First-principles data

HSE06 on r2SCAN geometries run on a-InGaZnO₄, Ga atom (neighbours O at 1.82, 1.84, 1.85 and 1.90 Å; nearest metal Ga at 3.01 Å; 3.55 Å from the defect) at interstitial H (charge +1; as a hydroxyl; nearest metals Ga at 2.4 Å, In at 2.6 Å, Ga at 2.8 Å, Ga at 2.9 Å and Zn at 3.0 Å) (remark: such values missed their lab check; a learned potential made the glass; includes a lasting rearrangement of the glass) finished: C_Q(⁷¹Ga) = 25.8 MHz, EFG tensor asymmetry = 0.32